According to revPBE+D3(BJ), an ultrathin sheet of PbSnO2 (P4/nmm) (1L) has a cleavage energy Ecl of 0.60 J/m².
According to LDA, a sheet of α-SnO (P4/nmm) (2 layers) has a cleavage energy Ecl of 0.57 J/m².